An ultrathin sheet of BSb (ε_biax = +2% in plane) was studied in SevenNet-0 (machine-learned potential), where its frequency of the lowest Γ-point optical mode (negative values denote imaginary frequencies) equals 141.1 1/cm.

Co4TaZrSi4 in C2/m was studied in GGA-PBE, where its volume equals 13.2 Å3/atom.

PdCu7In4 in P-3m1 was studied in r²SCAN, where its average DOS within approximately ±0.4 eV of the Fermi level equals 0.222 states/eV per atom.

Hf2SSe3 in C2 was studied in GGA-PBEsol, where its volume equals 30.5 Å3/atom.

Within rev-vdW-DF2, PbSnO2 in P4mm (+1% uniaxial strain along [110]) is found to have an electron effective mass m* of 0.29 m_0.

Within HSE06@PBE, ordered Mg0.75Zn0.25S in P3m1 is found to have a theoretical E_g of 4.00 eV.

Ta2NbWMo2 in Cmm2 (+1% (100) biaxial strain) was studied in r²SCAN, where its longest Nb bond length in the first coordination shell equals 2.828 Å and its strain perpendicular to the (100) plane equals -0.842 %.

Within LDA, ZnCo6P4 in P-6m2 is found to have an average DOS within approximately ±0.4 eV of the Fermi level of 0.575 states/eV per atom.

Within GGA-PBEsol, Ti4V3N7 in C2/m (uniaxial strain ε = +2% along [100]) is found to have a volume of 9.0 Å3/atom.

Within GW (G₀W₀@PBEsol), ordered Ge0.25Si0.75O2 in Cmmm is found to have a theoretical lowest direct band-gap energy E_dir of 6.465 eV.

Nd2Zn3Tl3 in Pmmm (+1.6% (010) biaxial strain) was studied in GGA-PBE, where its net spin moment equals 0.94 μB per atom.

As measured, SiC (R3m) has an electron mass of 1 m_e (15R). 15R-SiC was studied in GGA-PBE, where its electron effective mass m* equals 0.35 m_0.

When GeBi2Te4 (R-3m) is measured, the band gap is 0.18 eV. Within rVV10, GeBi2Te4 in R-3m is found to have a theoretical lowest direct band-gap energy E_dir of 0.508 eV.

Within GGA-PBE, PbSi3Ge4 in Amm2 (applied [001]–[010] shear of +4.5%) is found to have a strain-induced change in total energy of 6.374 meV/atom and a σ_shear of 1.924 GPa.

Within rSCAN, A15 Mo3Ga in Pm-3n is found to have an average DOS within approximately ±0.2 eV of the Fermi level of 0.428 states/eV per atom.

Within GGA-PBE, ordered Sn0.5Ge0.3Si0.2 in Cm is found to have a volume of 29.0 Å3/atom.

Experimentally, unstrained RbCl (NaCl type, Fm-3m) has a band gap of 8.2 eV. CsCl-type RbCl (+3% (111) biaxial strain, out-of-plane dimension fixed) was studied in HSE, where its theoretical lowest direct band-gap energy E_dir equals 5.918 eV.

LaYRh6Al4 in P6/mmm was studied in WC, where its theoretical E_g equals 0.00 eV.

Within PET-OMAD-S (machine-learned potential), ScNbTe2 in P-3m1 is found to have a polycrystalline shear modulus in the Voigt-Reuss-Hill approximation of 57.30 GPa, a Hill-averaged Young's modulus of 142.6 GPa, an elastic constant C11 of 129.9 GPa, an elastic constant C12 of 48.91 GPa, an elastic constant C13 of 83.24 GPa and an elastic constant C33 of 180.0 GPa.

ordered PbMo0.5W0.5O4 in I-4 (uniaxial strain ε = -3% along [110]) was studied in GLLB-SC (remark: doubtful), where its hole effective mass m_h* harmonically averaged over directions equals 1.364 m_0.

Within PW91, Fe4Co in R-3m (-3.6% (0001) biaxial strain) (remark: doubtful) is found to have an average DOS within approximately ±0.2 eV of the Fermi level of 1.503 states/eV per atom.

Experimentally, FeCo (ordered CsCl type, Pm-3m) has a saturation moment per atom of 2.5 μB (298 K, atomically ordered, approximate value). FeCo in R-3m was studied in TPSS, where its net spin moment equals 2.07 μB per atom.

In6AlAs7 in I-4m2 (-4.5% uniaxial strain along [110], other dimensions held) was studied in GGA-PBEsol, where its strain-induced change in total energy equals 14.74 meV/atom and its stress along the uniaxial loading direction (positive for tension) equals -3.905 GPa.

Within GGA-PBE, CsPt2Se3 in R-3m (+0.5% (0001) biaxial strain) is found to have a theoretical lowest direct band-gap energy E_dir of 0.998 eV.